Computed values

the interface between Mo3Cd and HfO2 was studied in r2SCAN meta-GGA (remark: a learned potential made the glass), where its metal work function after separation from the dielectric equals 3.983 eV and its W_sep (unrelaxed) equals 1.227 J m-2.

Within r2SCAN meta-GGA, the interface between crystalline Hf3WN4 and ZrO2, interfacial oxygen 4.5 nm⁻² (remark: a learned potential made the glass) is found to have a metal work function after separation from the dielectric of 5.650 eV.

Within r2SCAN meta-GGA, the interface between largely disordered Zr3Ni and ZrO2, interfacial oxygen 4.5 nm⁻² (remark: a learned potential made the glass) is found to have a metal work function after separation from the dielectric of 3.485 eV.

Within r2SCAN meta-GGA, the interface between Ir3Pt and HfO2 (remark: a learned potential made the glass) is found to have a metal work function after separation from the dielectric of 5.220 eV and a W_sep (unrelaxed) of 1.863 J m-2.

the interface between crystalline NbAlN2 and HfSiO4, interfacial oxygen 7 nm⁻² was studied in r2SCAN meta-GGA (remark: a learned potential made the glass), where its metal work function after separation from the dielectric equals 5.427 eV.

Within r2SCAN meta-GGA, the interface between crystalline Cr3Ru and HfO2, interfacial oxygen 2 nm⁻² (remark: a learned potential made the glass) is found to have a metal work function after separation from the dielectric of 4.815 eV and a W_sep (unrelaxed) of 3.455 J m-2.

Within r2SCAN meta-GGA, largely disordered NbTl on amorphous Al2O3 with 2 O/nm² between them (remark: a learned potential made the glass) is found to have a metal work function after separation from the dielectric of 4.230 eV and a W_sep (unrelaxed) of 1.739 J m-2.

Within r2SCAN meta-GGA, the interface between crystalline Re and HfO2, interfacial oxygen 4.5 nm⁻² (remark: a learned potential made the glass) is found to have a metal work function after separation from the dielectric of 5.365 eV and a W_sep (unrelaxed) of 1.905 J m-2.

crystalline TiN on amorphous Al2O3 with 4.5 O/nm² between them was studied in r2SCAN meta-GGA (remark: a learned potential made the glass), where its metal work function after separation from the dielectric equals 6.079 eV.

Within r2SCAN meta-GGA, the interface between crystalline Cu3Ni and Al2O3, interfacial oxygen 4.5 nm⁻² (remark: a learned potential made the glass) is found to have a metal work function after separation from the dielectric of 6.141 eV and a W_sep (unrelaxed) of 2.083 J m-2.

Within r2SCAN meta-GGA, the interface between La and HfSiO4 (remark: a learned potential made the glass) is found to have a metal work function after separation from the dielectric of 2.680 eV.

the interface between CaNb and HfSiO4 was studied in r2SCAN meta-GGA (remark: a learned potential made the glass), where its metal work function after separation from the dielectric equals 2.724 eV and its W_sep (unrelaxed) equals 2.600 J m-2.